Simulation summary

* Ag2BaFeV2O8 [P-3m1, no. 164]: GGA-PBEsol net spin moment 0.29 μB/atom